DFT results

Calculations on Zr-for-Ru substitution in amorphous Ru₇₀Ta₃₀ (averaged over sites) with PBEsol on r2SCAN geometries (remark: not checked against measurements; a learned potential made the glass; only 2 sites gave a value; sites were chosen for an easy hop of the host's atom) yield a barrier to hop into a neighbouring Ru vacancy of 0.17 eV.